{"compound": "hydroxylated anatase TiO₂(001) slab with 4.7 terminally bound OH per nm² of surface", "system": "Si atom (in SiH3; bonded to 3 H, and to O of the surface) of the adsorbed product of the step O-H* + SiH3(NiPr2) → O-SiH3* + HNiPr2, coverage 0.78 per nm²", "method": "HSE06 ΔSCF on r²SCAN+rVV10 geometries", "remark": "not checked against measurements; the real surface's full reconstruction is left out; the product may have lower forms", "Si 2p3/2 core-electron binding energy shift (ΔCEBE) relative to Si attached to 3 H and N in an isolated SiH₃(NiPr₂) molecule [eV]": 0.28}
{"compound": "O adatom on Nb(100)", "method": "PBEsol", "remark": "the same calculation in r2SCAN+rVV10 missed its lab check on barriers", "hopping diffusion barrier E_hop along the lowest-barrier direction [eV]": 0.623}